Computed values

1. Cu6MoO8 [Pm-3], -1.2% uniaxial strain along [110]: r2SCAN ρ 6.218 g/cm^3, mean NN distance 1.951 Å, shortest Mo–neighbor distance in the first coordination shell 2.135 Å, longest Mo–neighbour distance in the first coordination sphere 2.152 Å, mean strain normal to the load axis 0.556 %
2. tetragonal MgWO4 [I4_1/a, #88]: PBEsol ρ 6.970 g/cm^3, mean NN distance 1.879 Å, a 4.951 Å, cell length c 10.58 Å, mean distance between the magnesium site and the 8 closest atoms 2.243 Å; vs measured: MgWO4 (monoclinic, P2/c): density 6.8 g/cm³